SrPtSb [P-6m2], neutral H at an interstitial site (H_i), 24-atom cell, from the pure elements by DFT-PBEsol -> E_f -0.2 eV
Mg3Cd2Zn3O8 [P3m1], neutral Zn-on-Cd antisite (site 1 of 2), 64-atom cell by DFT (r2SCAN) -> calculated largest gap near E_F 1.089 eV, calculated ε(lowest unoccupied) − ε(highest occupied) 1.089 eV